Simulation summary

Formula  Symmetry  System  Functional  Remark  Result
O migration (inward) at RuAl(100) (Al termination)  -  oxygen at 1.4 atoms per nm², moving from its lowest energy minimum at depths up to 2.15 Å to its lowest at depths of 2.15 to 4.3 Å  RPBE on rescaled rev-vdW-DF2 geometries  not checked against measurements  zero-point-exclusive overall barrier height 0.90 eV
bare Cu(111)  -  reaction Hf(NMe2)4 → C8H23HfN4* + H* (by C-H scission; Hf(NMe2)4 = tetrakis(dimethylamido)hafnium) at a full inhibitor layer of 1,3-dimethylimidazol-2-ylidene (bound by IMe → C5H7N2* + ½ H2; 3.4 per nm²), 1.48 nm² cell  r2SCAN+rVV10  its electronic state is in doubt; the inhibitors move aside, over an unknown barrier  Bader partial charge on the reacting C atom in the transition-state structure 0.42 e; Bader partial charge on the reacting H atom in the transition-state structure -0.24 e
ZrO2:Ce (Pca2₁, Ce on 12.5% of cation sites)  -  (001) thin film under 0% biaxial strain, one quasirandom Zr28Ce4O64 supercell  r2SCAN+rVV10  -  theoretical density 6.159 g/cm^3; effective polar phonon frequency 287 1/cm
wurtzite Al0.75Sc0.25N with Zn on 12.5% of the cation sites and compensating vacancies on 4.17% of the N sites  -  σ = 0, Al30Sc12Zn6N46 SQS (one configuration), lowest path found for P reversal of 48 f.u., no constraint on the path  DFT-LDA  not checked against measurements  energy barrier to polarisation reversal, ΔE_b 52.1 meV per formula unit
amorphous InGaZnO4 cooled from the melt at 270 K/ps  -  Zn atom (bonded to 5 O at 1.89 to 2.20 Å), pristine, quenched model 7  HSE06 on r2SCAN geometries  such values missed their lab check; a learned potential made the glass  ⁶⁷Zn quadrupole coupling constant (C_Q) -6.9 MHz
reaction Co(acac)* → Co* + acac* on Co(0001)  -  acac: acetylacetonate  harmonic transition-state theory on rev-vdW-DF2  this method missed its lab check on barriers; the saddle has no imaginary mode on a rigid slab  log10 k_f(200 °C) in s⁻¹ 6.2; log10 k_f(300 °C) in s⁻¹ 7.2; log10 k_f(400 °C) in s⁻¹ 7.9; log10 of the backward rate constant in site⁻¹ s⁻¹ at 300 °C and unit coverages 8.8
OH-terminated amorphous HfO2 (6.7 OH nm⁻²)  -  reaction [C5H9O2]* + Hf(NMe2)4 → NMe2* + [C5H9O2]Hf(NMe2)3* (Hf(NMe2)4 = tetrakis(dimethylamido)hafnium) at a full inhibitor layer of pivalic acid (bound by tBuCOOH + OH* → C5H9O2* + H2O; 3.3 per nm²), less one molecule per cell,, in-plane cell area 1.19 nm², pressure of the gas 10 Pa  transition-state theory on r2SCAN+rVV10  not checked against measurements; from a constrained structure, not a true saddle; in the adsorbed product the ligand only bridges to the surface; one patch of a glass that a learned potential made; the product can fall back, so it assumes a further step that takes 1 s; with estimated vibrations  base-10 logarithm of the per-site net rate in s⁻¹ at 150 °C, assuming no competing reactions -16.6; base-10 logarithm of the per-site net rate in s⁻¹ at 250 °C, assuming no competing reactions -17.4; base-10 logarithm of the per-site net rate in s⁻¹ at 350 °C, assuming no competing reactions -17.9
gaseous Ru(thd)3  -  thd: 2,2,6,6-tetramethyl-3,5-heptanedionato  PBE0-D3(BJ)  -  μ 0.76 D; E(HOMO) -5.41 eV; computed E_LUMO − E_HOMO 3.18 eV; ZPE 2231.3 kJ/mol; standard absolute molar entropy, 298 K 1087 J/(mol K); harmonic vibrational frequency of the most intense IR band 1564 1/cm
amorphous SiO2 surface bearing 4.1 Si-CH3 groups per square nanometer  -  etch step (*O)2Si(CH3)2 + HF(g) → (*O)2SiF(CH3) + CH4(g) (HF replacing CH3), reacting Si: initial d(Si-O) = 1.64, 1.65 Å, d(Si-C) = 1.84, 1.85 Å, 1.84 Å bond broken, 1.45 nm² supercell  transition-state theory on RPBE//r2SCAN+rVV10  r2SCAN+rVV10 missed its lab check on barriers; may include the release of crowding strain; one patch of a glass that a learned potential made; one site of one small amorphous model  log10 of the reaction rate per free site in s⁻¹ from the gas phase at 1 Torr and 25 °C -28.0; log10 of the reaction rate per free site in s⁻¹ from the gas phase at 1 Torr and 250 °C -14.9; log10 of the reaction rate per free site in s⁻¹ from the gas phase at 1 Torr and 600 °C -7.9; log10 of the forward rate constant (s⁻¹) at 25 °C, starting from the adsorbed reactant -21.0
amorphous InGaZnO_x (In/Ga/Zn molar ratio 3/1/2)  -  H atom (neighbours In at 1.78 Å (which has 5 O), Ga at 2.16 Å (4 O); nearest O at 2.35 and 2.54 Å) at interstitial H (charge -1; as H on metal; nearest metals In at 1.8 Å, Ga at 2.2 Å, Zn at 2.3 Å, In at 3.1 Å and In at 3.3 Å)  r2SCAN meta-GGA  such values missed their lab check, which had only other elements; a learned potential made the glass; usually not the lowest form at this charge  electric quadrupole coupling constant C_Q of the ²H nucleus 0.061 MHz; asymmetry parameter η of the electric field gradient tensor 0.12
the sublimation Li8(OtBu)8(s) → Li8(OtBu)8(g)  -  molecular crystal, space group I-4, 1 formula unit per primitive cell  rev-vdW-DF2  this method missed its lab check on differences between like compounds; probably too high, as the crystal has no thermal expansion or disorder; the crystal's structure is less sure, from a coarse mesh  sublimation entropy ΔS_sub at 298 K and 1 bar 280 J/(mol K)
free pair of neutral ruthenium and cesium atoms  -  most stable electronic state found  scalar-relativistic r2SCAN  -  relative energy E_rel of the second-lowest vs. the lowest electronic configuration found at 0.35 Å 0.96 eV; relative energy E_rel of the second-lowest vs. the lowest electronic configuration found at 0.4 Å 0.59 eV; relative energy E_rel of the second-lowest vs. the lowest electronic configuration found at 0.6 Å 0.22 eV; relative energy E_rel of the second-lowest vs. the lowest electronic configuration found at 0.7 Å 0.67 eV; relative energy E_rel of the second-lowest vs. the lowest electronic configuration found at 0.8 Å 0.05 eV; relative energy E_rel of the second-lowest vs. the lowest electronic configuration found at 1.3 Å 0.85 eV
gas-phase NCO⁺ formation via e⁻ + Ga(NCO)3 → Ga(NCO)2 + NCO⁺ + 2e⁻  -  -  B2GP-PLYP-D3(BJ)//ωB97X-D3(BJ)  not checked against measurements  thermochemical threshold E_th(0 K) 16.06 eV
bare Si(100), with buckled dimers (p(2×2))  -  Al atom (bonded to 3 C, and to Si of the surface) of intact adsorbed AlEt3, coverage 0.85 per nm²  PBEsol ΔSCF on r2SCAN+rVV10 geometries  not checked against measurements; at best metastable, as a reacted form is lower  Al 2p3/2 binding energy shift with respect to Al bound to 3 C in gas-phase triethylaluminum -2.31 eV
OH-terminated amorphous Al2O3 (7.2 OH nm⁻²)  -  reaction O-H* + Ru(chd)(CO)3 → O-Ru(CO)3(chd·H)* (Ru(chd)(CO)3 = tricarbonyl(1,3-cyclohexadiene)ruthenium), in-plane cell area 1.11 nm², pressure of the gas 10 Pa  transition-state theory on rev-vdW-DF2//r2SCAN+rVV10  this method missed its lab check on sticking probabilities; a lower path may exist; one patch of a glass that a learned potential made; the slab has a lower form; with estimated vibrations  decadic logarithm of the rate coefficient in s⁻¹ for reaction out of the adsorbed state at 250 °C -4.6
the reaction CH3N(C)CH2CNCH* + O* → CH3N(C)CH2CNC* + OH* on Ni(111)  -  -  rev-vdW-DF2  this method missed its lab check  reaction barrier referenced to the separately adsorbed reactants 1.28 eV
an O vacancy with added H near the interface of amorphous SiO2 on amorphous InGaZnO4 (model 2)  -  5.7 Å into the amorphous SiO2 from interface 1  HSE06 hybrid DFT  one site in one model; this method missed its lab check  Fermi-contact term A_iso for Si-29, atom of highest spin density, q = 0 -1162.3 MHz
Al(CH3)3* → Al(CH3)2* + CH3* on Al/Sc-terminated Al3Sc(111) with 10.3 Sc/nm² preadsorbed  -  supercell area of 1.16 nm²  rev-vdW-DF2  this method missed its lab check on clean surfaces' barriers; the surface itself rearranges; the program warned about an electronic state; the barrier may be too high, as the path starts above the reactants' lowest state  transition-state energy relative to the adsorbed reactant 0.51 eV
h-boron nitride  #194  nitrogen vacancy (VN), at the measured lattice, charge -1, atom: N with 3 B at 1.43 to 1.48 Å, 2.5 Å from the defect  PBEsol ΔSCF on r2SCAN geometries  such values missed their lab check  N 1s core-level shift relative to the perfect crystal -1.23 eV
β-Si3N4(0001) with 6.0 OH and 6.0 NH per nm²  -  reaction O-H* + Hf(MeCp)2Me(OMe) → O-Hf(MeCp)2(OMe)* + CH4 (Hf(MeCp)2Me(OMe) = methoxo(methyl)bis(methylcyclopentadienyl)hafnium), 1.50 nm² cell, gas at 10 Pa  transition-state theory on r2SCAN+rVV10  this method missed its lab check on sticking probabilities; a lower path may exist; the slab has a lower form; with estimated vibrations  activation energy for reaction out of the adsorbed state from the Arrhenius equation at 250 °C 0.82 eV; log10 A (s⁻¹), reaction from the adsorbed state, 250 °C 14.2; decadic logarithm of the rate coefficient in s⁻¹ for reaction out of the adsorbed state at 250 °C 6.3; log10 of the reverse rate constant in s⁻¹ at 250 °C -9.3; decadic logarithm of the reaction probability per incident molecule at 250 °C -3.7
germanium-I  -  boron at an interstitial site (B_i)  HSE06 hybrid DFT  an unsure finite-size correction; a lower state may be missing; the guest may have taken a host atom's site; spin-orbit coupling matters here, and is left out; this method missed its lab check  (-1/+1) defect level above the top of the valence band 0.51 eV; (-1/+1) defect level below the bottom of the conduction band 0.25 eV
gaseous ZnEt2(NCMe)⁺  -  doublet, cation of: (acetonitrile)diethylzinc  ωB97X-D3(BJ)  -  net atomic charge of zinc in the Hirshfeld scheme 0.56 e; least positive Hirshfeld charge on one ethyl ligand -0.07 e; most positive Hirshfeld charge on one ethyl ligand 0.18 e; Hirshfeld charge on the acetonitrile ligand 0.33 e; integrated spin density on the Zn atom (Hirshfeld partitioning) 0.12; lowest Hirshfeld spin population on one ethyl ligand 0.16
elementary step CH3NC(CH3)O* + O* → CH3C(O)NCH2* + OH* on Ru(10-15)  -  -  RPBE//rev-vdW-DF2  -  reaction barrier referenced to the separately adsorbed reactants 2.11 eV
the reaction MoH(CO)3* → Mo(CO)3* + H* on Mo(110)  -  -  rev-vdW-DF2  this method missed its lab check  transition-state energy relative to the adsorbed reactant 0.29 eV
columbium  #229  freestanding 2.97-nm-thick (111)-oriented thin film, number of atomic layers N = 31  r2SCAN meta-GGA  not checked against measurements  per-atom excess energy E_exc vs. bulk (0 K) 0.191 eV per atom; surface excess energy based on nominal area at 0 K 2.48 J/m2
ZB gallium monoarsenide  -  platinum substitutional on gallium (PtGa), defect charge -1, concentration 1e20 cm⁻³, carrier-phonon scattering not included  HSE06 (partly with r2SCAN force constants) + T-matrix and Boltzmann transport  the same calculation in r2SCAN missed its lab check on dopants that give free carriers; the defect's scattering is probably a little low; rough, as its electronic state depends on the k-points; the force constants are rough  lattice thermal conductivity at room temperature with a boundary scattering length of 20 nm 5.26 W/m·K; lattice thermal conductivity at room temperature with a boundary scattering length of 100 nm 9.22 W/m·K; lattice thermal conductivity at room temperature with a boundary scattering length of 1000 nm 13.6 W/m·K
3C-SiC (F-43m) with Sn on 1.56% of the Si sites (7.6×10²⁰ cm⁻³)  -  periodic array of neutral dopants, at the undoped r2SCAN lattice, no spin-orbit coupling  TASK on r2SCAN geometries  the same calculation in HSE06 missed its lab check  computed doping-induced change in the separation of the host-like conduction and valence band edges -0.006 eV
gas-phase ion-pair formation e⁻ + TaMeCl → TaCl⁺ + CH3⁻ + e⁻  -  -  PBE0-D3(BJ)//ωB97X-D3(BJ)  not checked against measurements; a ground state's spin is unsure  thermochemical threshold E_th(0 K) 10.54 eV
the reaction AlH3(N(CH3)3)* → AlH2(N(CH3)3)* + H* on Al-terminated θ-CuAl2(001) precovered with 2.2 acac per nm²  -  1.83 nm² cell, acac: acetylacetonate  harmonic transition-state theory on RPBE//rev-vdW-DF2  the surface itself rearranges; the layer rearranges into a higher form than its reference, and a lower one may exist; the layer has a lower arrangement that the search missed; the barrier may be too high, as the path starts above the reactants' lowest state; may be too fast, as any rise to the separated fragments isn't counted; the reactant is unbound in this method, so this means little  log10 k_f(200 °C) in s⁻¹ 6.7; log10 k_f(300 °C) in s⁻¹ 7.8; log10 k_f(400 °C) in s⁻¹ 8.6
3C-carborundum  -  calcium diffusing interstitially, path: the lowest for long-range travel, charge +2  DFT (PBEsol)  not checked against measurements  activation barrier for hopping 1.30 eV
the first intermediate in the aqueous oxidation of the Ge-H bond of GeF3-H by H2O2  -  3 further explicit waters, etchant at 1 mol/L, multistep oxidation; at this point: adduct  ωB97M-V/SMD//B3LYP-D4  -  Wiberg bond index (WBI) for the Ge-H bond to the departing group 0.84; central Ge atomic charge (IAO) 1.57 e; IAO charge on the leaving H -0.14 e
wurtzite-structure GaN with 16.7% of its cation sites occupied by Sc  -  biaxially strained (-1%) (0001) film, single Ga40Sc8N48 SQS, coherent polarization reversal through the layered hexagonal phase  r2SCAN+rVV10  -  cell volume per cation at the saddle point 22.51 Å^3; c/a ratio in the transition-state geometry 1.583; computed E_gap (at the transition state) 2.59 eV